{"formula": "TbNiZn", "sg": "P-62m", "xc": "r2SCAN", "average volume per atom [Å³ per atom]": 17.6}
{"formula": "Ta2Nb6W", "sg": "P-1", "xc": "r2SCAN", "average volume per atom [Å³ per atom]": 17.7}